DFT results

At the rev-vdW-DF2 level, substitutional Cl on one Si site 1.5 Å below the Si-terminated CoSi₂(111) surface (remark: metastable, as the impurity lies over 1 eV lower away from the site) shows a height h of Cl above the top atoms of the bare surface of -1.38 Å, a Δr(Cl) relative to the lattice site of 0.08 Å, a distance from the chlorine atom to its nearest cobalt neighbor of 2.30 Å, a distance from the chlorine atom to its nearest silicon neighbor of 2.77 Å, a Bader effective charge of Cl of -0.51 e and a maximum host-atom displacement of 0.20 Å.
At the r2SCAN ΔSCF level, an O atom (of a hydroxyl; neighbours In at 2.15 Å (which has 6 O), In at 2.24 Å (5 O), In at 2.36 Å (6 O); H at 1.065 Å; 1.06 Å from the defect) at interstitial H (charge +1; as a hydroxyl; nearest metals In at 2.6 Å, In at 2.6 Å, In at 2.7 Å, In at 2.8 Å and In at 2.8 Å) in amorphous In-Zn oxide (In:Zn = 1:1) (remark: a learned potential made the glass; includes a lasting rearrangement of the glass; without the cell's charged background, about 0.2 eV higher per unit of positive charge) shows an O 1s chemical shift in binding energy, referenced to the average of all O sites in the defect-free film of 1.07 eV.
According to HSE06 on r2SCAN geometries, a Zn atom (bonded to 4 O at 1.88 to 2.20 Å) in amorphous InGaZnO₄ with a low mass density of 5.53 g cm⁻³ (defect-free quenched configuration #2) (remark: such values missed their lab check; a learned potential made the glass) has a nuclear quadrupole coupling constant C_Q of ⁶⁷Zn of 29.2 MHz.
At the r2SCAN+rVV10 level, the reaction Hf(OtBu)4 → C16H35HfO4* + H* (by C-H scission; Hf(OtBu)4 = tetrakis(tert-butoxo)hafnium) at a full inhibitor layer of trimethoxy(propyl)silane (bound by Si(nPr)(OMe)3 → SiC6H15O3* + ½ H2; 1.9 per nm²) on clean Ru(0001) (simulation cell cross-section 1.57 nm²) (remark: not checked against measurements; an unconfirmed saddle; the inhibitors move aside, over an unknown barrier) shows an apparent activation energy relative to the separated reactants of 0.45 eV, a reaction barrier from the adsorbed state of 1.46 eV and a transition-state destabilization by the inhibitor (positive if raised), inhibited minus uninhibited surface at their respective best sites of 2.77 eV.
According to r2SCAN+rVV10, a single Mo adatom on Mo(110) with Pt in a quarter of its top layer (remark: the added element's arrangement is assumed) has a ΔEex (exchange with a surface atom) of -1.125 eV.
At the harmonic transition-state theory on r2SCAN+rVV10//rev-vdW-DF2 level, the loss of one H atom from adsorbed CHCC to the Ni(111) surface, leaving CCC* and H* (remark: the same calculation in rev-vdW-DF2 missed its lab check on barriers) shows a 200 °C forward rate constant, log10(k/s⁻¹) of 2.6, a 300 °C forward rate constant, log10(k/s⁻¹) of 4.5, a 400 °C forward rate constant, log10(k/s⁻¹) of 5.9 and a log10(k_rev/s⁻¹) at 300 °C, per site at unit coverages of 6.9.
At the PBEsol + Landauer transport level, the fcc Cu(001) / Al-terminated L12 Al3Sc(001) junction (stacking from bottom to top, 13:5 coincidence cell, strain ≤ 0.1%, close-packed rows rotated by 15° from one crystal to the next) (remark: the same calculation in r2SCAN missed its lab check on sharp joins of pure metals; an idealized interface) shows a RA of 1.69 fΩ m², an average electron reflection coefficient, incident from the bottom Cu of 69.9 %, a mean electron reflection probability, upper Al₃Sc side of 42.7 % and a Landauer conductance per unit cross-sectional area of 0.3324 ×10¹⁵ S/m².
According to LAK + Boltzmann transport, Ru₂Al₃(110) (Os₂Al₃ structure type) covered by a thin melt-quenched TiN overlayer (film areal density 44×10¹⁴ cm⁻², averaged over 2 structural models, A = 155 Å²) (remark: the same calculation in r2SCAN missed its lab check on pure metals; a learned potential made the layer; so thin a layer can crystallize, which makes the result depend on the cell) has a complement of the specularity parameter, 1 - p (0 for specular scattering) of 0.791, a (ρ_film − ρ0)·t/2 for a thick film with two identical surfaces, averaged over current directions of 40.55 μΩ cm nm, a thickness-normalized surface resistivity contribution, Δρ·t per surface, thick film, [1-10] current direction of 23.96 μΩ cm nm and a thickness-normalized surface resistivity contribution, Δρ·t per surface, thick film, [001] current direction of 57.12 μΩ cm nm.
At the r2SCAN+rVV10 level, Ga-substituted perovskite SrHfO₃ (1 Ga_Hf + 1 H_i per 8 f.u.) (stress-free P1 cell, most stable ordering found, pseudocubic frame with a ≤ b ≤ c) (remark: not checked against measurements) shows an a-axis lattice constant of 4.049 Å, a unit-cell edge length b of 4.062 Å, a lattice parameter c of 4.077 Å, a Vf.u. of 67.04 Å3, a mean metal–anion–metal bridging angle between octahedra of 158.0 deg and a largest deviation of α, β or γ from 90° of 0.4 deg.
At the rev-vdW-DF2 level, the band of the Si-H stretch of SiH bonded to three Si (one mode per cell) at the reacting site before the step Si-H* + SiMe3(NMe2) → Si-SiMe3* + HNMe2 on hydrogen-terminated silicon (100)-(2×1) with one hydrogen atom at each end of every dimer (supercell cross-section 1.2 nm²) (remark: not checked against measurements) shows an integrated IR absorption intensity per cell, polarised along the surface normal of 17 km/mol.
At the r2SCAN meta-GGA level, W migration by the vacancy mechanism in Hf (space group P63/mmc) (on Hf's site, paired with a vacancy of Hf) (remark: this method missed its lab check on differences between solutes) shows an intrinsic diffusion activation energy (equilibrium vacancies) of 3.27 eV and an extrinsic diffusion activation energy (fixed vacancy concentration) of 0.75 eV.
According to DFT (PBEsol), baddeleyite-type (P21/c) ZrO₂ with Si substituting 3.12% of the cations and uncompensated vacancies on 3.12% of the O sites (σ = 0, single SQS configuration, Zr₃₁SiO₆₂) (remark: not checked against measurements) has a shortest pseudocubic lattice parameter of 5.127 Å, an intermediate pseudocubic lattice constant of 5.192 Å and a largest pseudocubic lattice parameter of 5.294 Å.
At the harmonic transition-state theory on r2SCAN+rVV10//rev-vdW-DF2 level, the Langmuir–Hinshelwood step Br* + Si₃H₈* → SiH₃SiH₂SiH₂* + HBr* over silicon-terminated C49-TiSi₂(021) (a < c < b cell) (remark: the same calculation in rev-vdW-DF2 missed its lab check on barriers; an adsorbate has partly split) shows a log10 of the forward rate constant in site⁻¹ s⁻¹ at 200 °C and unit coverages of -1.4, a log10 of the forward rate constant in site⁻¹ s⁻¹ at 300 °C and unit coverages of 1.3 and a log10 of the forward rate constant in site⁻¹ s⁻¹ at 400 °C and unit coverages of 3.1.
At the HSE06 hybrid DFT level, Ni on Zn's site in wurtzite ZnO (space group P63mc) (charge +1, spin 3/2, about C3v symmetry, nucleus: Ni with 4 O at 1.86 to 1.87 Å, part of the defect and with the most spin) (remark: not checked against measurements) shows a CQ(⁶¹Ni) of -2.39 MHz and a quadrupole asymmetry parameter of 0.00.
According to r2SCAN+rVV10, a wurtzite-phase Al₀.₆₇Sc₀.₃₃N(0001) layer between two rhodium (111) contacts held at the same potential (sharp-interface monodomain model, 8 cation planes, ordered supercell with zigzag minority-cation chains, Rh (fcc, Fm-3m) strained to the film's in-plane cell) (remark: not checked against measurements) has a through-thickness electric field in the film (positive along P, negative against it) of 0.4 MV/cm.
According to r2SCAN meta-GGA, Cu at the Σ5 (001) twist GB in fcc Rh (replacing Rh at the most compressed boundary site, coverage of one solute atom per 0.72 nm²) (remark: this method missed its lab check) has an energy change on moving the solute from a substitutional site in bulk Rh to the segregation site of -0.18 eV.
According to HISS, the peroxide state of self-trapped holes (charge +2) in amorphous In-Zn oxide with cation ratio In:Zn = 1:5 (on atoms within a few Å of an O site at the top of the valence band, originally bonded to Zn at 1.93 Å, Zn at 1.94 Å, Zn at 1.97 Å, Zn at 2.49 Å, Fermi level at the conduction band minimum, against the perfect film) (remark: a learned potential made the glass; not checked against measurements, and a related check on crystals missed; one site in one model) has a defect formation energy, q = +2 of 3.27 eV.
At the r2SCAN+rVV10 level, one H2 molecule in B-doped silica glass with B/Si = 4/15 (simulated as Si₃₀B₈O₇₂) (min.-energy site, 1 cell, d(center–nearest atom) = 3.07 Å in pristine glass, min. contact d(H···O) = 2.75 Å) (remark: not checked against measurements; the glass is a bond-switching model) shows a solution energy (relative to the free gas, negative if bound) of -0.12 eV and a zero-point energy correction to the solution energy of 0.05 eV.
At the rev-vdW-DF2//r2SCAN+rVV10 level, the reaction O-H* + O-Si(nPr)(OMe)2* → (O)2Si(nPr)(OMe)* + MeOH (later ligand exchange; following O-H* + Si(nPr)(OMe)3 → O-Si(nPr)(OMe)2* + MeOH; the grafted Si is bonded to one O of the surface) on amorphous SiO₂ with 4.1×10¹⁴ OH/cm² (periodic surface cell, 1.45 nm²) (remark: not checked against measurements; one patch of a glass that a learned potential made) shows an energy change of reaction, final state = separated products of 0.70 eV, an energy change of reaction up to the adsorbed products of 0.37 eV and a desorption energy E_des (gaseous product) of 0.33 eV.
According to CCSD(T)//ωB97X-D3(BJ), the electron-induced heterolytic cleavage BBr₂I → BBr₂⁺ + I⁻ in the gas phase (remark: not checked against measurements) has a reaction threshold energy from thermochemistry at 0 K of 7.51 eV.
According to r2SCAN meta-GGA, a free-standing 1.12 nm thick (112) film of TaAs (space group I41md) (10 atomic layers, unlike faces with the top one Ta-terminated, 300 K, current along [11-1]) (remark: not checked against measurements; magnetic here, unlike the bulk, perhaps spuriously; functionals differ widely on its moments; very sensitive to the Fermi level) has a ballistic conductance per unit width at E − EF = -0.2 eV of 1.09 G₀/nm, a ballistic conductance per unit width at E − EF = -0.1 eV of 0.834 G₀/nm, a ballistic conductance per unit width at E − EF = +0.1 eV of 2.19 G₀/nm and a ballistic conductance per unit width at E − EF = +0.2 eV of 3.73 G₀/nm.
At the HSE06-D3(BJ) on r2SCAN+rVV10 geometries level, AA-stacked bilayer MoS₂ (parallel, AbA AbA) (+4% in-plane biaxial strain, sites labeled bottom to top, uppercase for anions and lowercase for cations) (remark: not checked against measurements; sensitive to the layer spacing, which this method didn't relax) shows a stacking energy relative to AbA BcB of 126.35 meV per unit cell.
According to r2SCAN+rVV10 on r2SCAN geometries, an extra Mo atom in amorphous Zr2Al2O7 (charge +1, Fermi level at mid-gap, mean over cells' lowest sites) (remark: not checked against measurements; a learned potential made the glass) has a solution energy relative to bulk Mo of 2.27 eV and a dissolution energy with respect to a free Mo atom of -3.71 eV.
At the RPBE//r2SCAN+rVV10 level, the etch step *WF4 + *F → WF5(g) (the W is an adatom, and takes F from the terrace) on W(110) with a terrace F coverage of 0.9 nm⁻² (1.13 nm^2 surface supercell) (remark: not checked against measurements) shows a ΔE to the adsorbed final state, prior to desorption of 0.63 eV and an energy of reaction forming the adsorbed product, lowest-energy structure found of 0.56 eV.
At the PBEsol on r2SCAN geometries level, tantalum diffusion by exchange with a vacancy in scandium trialuminide (space group Pm-3m) (Al-site substitutional–vacancy pair, vacancy also on the Al site) (remark: not checked against measurements; sensitive to the numerical settings; activation energies built on it missed their lab check) shows a migration barrier in all three dimensions of 1.43 eV and a highest transition-state energy among the impurity hops, referenced to the ground-state impurity–vacancy complex of 1.43 eV.
At the LDA on rescaled PBEsol geometries level, the (3 3 -2) face of tungsten disilicide (C11b structure, unreconstructed, vicinal to (110), second lowest-energy edge termination in PBEsol at midway chemical potentials, whose least coordinated atom is Si with 5 neighbours, stoichiometric) (remark: not checked against measurements) shows an E_surf of 2.75 J/m².
According to r2SCAN meta-GGA, ruthenium diffusion by exchange with a vacancy in vanadium aluminum carbide (space group P6₃/mmc) (Al-site substitutional–vacancy pair, vacancy also on the Al site) (remark: this method missed its lab check) has an extrinsic diffusion activation energy (fixed vacancy concentration) of 1.17 eV.
According to transition-state theory on optB88-vdW//r2SCAN+rVV10, the reaction BuPO3H2 → O2P(OH)Bu* + H* (by O-H scission; BuPO3H2 = butylphosphonic acid) on clean Co(0001) (lateral cell area 1.47 nm², under 10 Pa of gas) (remark: r2SCAN+rVV10 missed its lab check on sticking probabilities; assumes that the H is carried off) has a log10 of the site-normalised net rate (s⁻¹) at 150 °C, parallel reactions not considered of 4.3, a log10 of the site-normalised net rate (s⁻¹) at 250 °C, parallel reactions not considered of 4.3, a log10 of the site-normalised net rate (s⁻¹) at 350 °C, parallel reactions not considered of 4.3 and a log10 of the site-normalised net rate (s⁻¹) at 450 °C, parallel reactions not considered of 4.2.
At the ωB97M-V//ωB97X-D3(BJ) level, the gas-phase dissociation SnH3Et → SnH2Et + H (remark: not checked against measurements) shows a BDE at 0 K of 3.21 eV.
According to RPBE, Co substituting for Al at the Σ3 (112)[1-10] symmetric tilt grain boundary in RuAl with the CsCl structure (solute coverage of one atom per 0.87 nm²) (remark: not checked against measurements) has a change in Griffith work of interfacial separation per solute atom (Rice-Wang, negative if embrittling), solute kept at the site where cleavage finds it of 0.21 eV.
According to scalar-relativistic CCSD(T), an isolated pair of neutral B and K atoms (lowest electronic state found, head-on collision, by centre-of-mass energy) (remark: not checked against measurements) has a r_min at 1 eV of 1.904 Å, a r_min at 3 eV of 1.654 Å, a r_min at 10 eV of 1.277 Å, a r_min at 30 eV of 0.996 Å, a r_min at 100 eV of 0.734 Å and a r_min at 300 eV of 0.4908 Å.
At the optB86b-vdW on r2SCAN geometries level, Cu migration by the vacancy mechanism in VN (space group P-6m2) (on V's site, paired with a vacancy of V, rich limits set by the pure elements or spontaneous vacancies, ignoring other compounds) (remark: the same calculation in r2SCAN missed its lab check; a structure wasn't relaxed in its final electronic state; diffusion in real samples may be far faster) shows an activation energy of diffusion with equilibrium vacancies, V-rich of 6.71 eV and an activation energy of diffusion with equilibrium vacancies, N-rich of 3.97 eV.